{"compound": "Ti₅Si₃", "space_group": "P6₃/mcm, hexagonal", "system": "fluorine interstitial migration", "method": "PBEsol on rescaled r2SCAN geometries", "remark": "not checked against measurements", "migration barrier for diffusion along [001] (without zero-point energy) [eV]": 1.80, "migration barrier for diffusion along [001] (with zero-point energy from r2SCAN) [eV]": 1.80}